formula  system  functional  remark  solution energy (taking up wurtzite AlN and giving off wurtzite GaN) [eV per Al]
a free-standing (0001) film of 7 cation layers cut from wurtzite (P63mc) GaN  2×2 cell, with 3 × (OH⁻ added on the positive face and H⁺ added on the negative face), doped with 1 Al for Ga per 35 Å² cell, dopants in the outermost cation layer at the polarization's negative face  r2SCAN on r2SCAN+rVV10 geometries  not checked against measurements  0.020